Simulation summary

HSE06 hybrid DFT run on tetragonal AlInAs2(001) [zincblende (100)]/chalcopyrite CuAlTe2(001) heterointerface, lattice match 4 (remark: not checked against measurements) finished: valence offset (film less substrate) = -0.57 eV, conduction offset (film less substrate) = -1.27 eV
r2SCAN+rVV10 with HSE06 band edges run on F-43m BeSe(110) on F-43m ZnS(110) finished: valence offset (film less substrate) = 0.41 eV
r2SCAN+rVV10 with HSE06 band edges run on F-43m CdSe(110) on I-42d CdSiAs2(101) finished: valence offset (film less substrate) = -0.49 eV, conduction offset (film less substrate) = -0.55 eV
r2SCAN+rVV10 with HSE06 band edges run on zinc-blende BeTe(110)/tetragonal CuInS2(110) heterointerface finished: valence offset (film less substrate) = 0.53 eV
r2SCAN+rVV10 with HSE06 band edges run on cubic CrN(100)/rhombohedral GeTe(11-20) heterointerface finished: valence offset (film less substrate) = -0.56 eV, conduction offset (film less substrate) = 0.36 eV
r2SCAN+rVV10 with HSE06 band edges run on cubic TiPtSn(110)/cuprite Cu2O(110) heterointerface finished: valence offset (film less substrate) = 0.83 eV, conduction offset (film less substrate) = 0.08 eV
r2SCAN+rVV10 with dielectric-dependent hybrid r2SCAN band edges run on monoclinic Ga2O3(100)/tetragonal SnO2(101) heterointerface (remark: this method missed its lab check) finished: valence offset (film less substrate) = -0.06 eV
r2SCAN+rVV10 with HSE06 band edges run on P21/c SrBiO3(011) on P63mc AlN(10-10) finished: valence offset (film less substrate) = 0.05 eV, conduction offset (film less substrate) = -4.51 eV
r2SCAN+rVV10 with HSE06 band edges run on Pnma GeSe(100) on C2/c SrAl4O7(100) finished: valence offset (film less substrate) = 3.27 eV, conduction offset (film less substrate) = -0.99 eV
r2SCAN+rVV10 with HSE06 band edges run on pyrite-type RuSe2(100)/orthorhombic BaTiO3(100) heterointerface finished: valence offset (film less substrate) = 0.89 eV, conduction offset (film less substrate) = -1.40 eV
r2SCAN+rVV10 with HSE06 band edges run on cubic CdSe(110)/cubic TiNiSn(110) heterointerface finished: valence offset (film less substrate) = -1.28 eV, conduction offset (film less substrate) = -0.49 eV
r2SCAN+rVV10 with HSE06 band edges run on trigonal MgO2H2(0001)/hexagonal MoTe2(0001) heterointerface finished: valence offset (film less substrate) = -0.54 eV, conduction offset (film less substrate) = 4.80 eV
r2SCAN+rVV10 with HSE06 band edges run on orthorhombic K2Se3(110)/rhombohedral RbHoSe2(0001) heterointerface (remark: 4f levels left out) finished: valence offset (film less substrate) = -0.71 eV, conduction offset (film less substrate) = -1.79 eV
r2SCAN+rVV10 with HSE06 band edges run on monoclinic Y2MoO6(010)/rhombohedral Ga2O3(01-12) heterointerface finished: valence offset (film less substrate) = 0.71 eV, conduction offset (film less substrate) = -0.59 eV
r2SCAN+rVV10 with HSE06 band edges run on hexagonal SrIn2P2(0001)/cubic Rb2Se(111) heterointerface finished: valence offset (film less substrate) = 2.01 eV, conduction offset (film less substrate) = 0.38 eV
HSE06 hybrid DFT run on cubic GaAs(110)/tetragonal Ga2AsP(100) [zincblende (110)] heterointerface (remark: not checked against measurements) finished: valence offset (film less substrate) = 0.22 eV, conduction offset (film less substrate) = -0.21 eV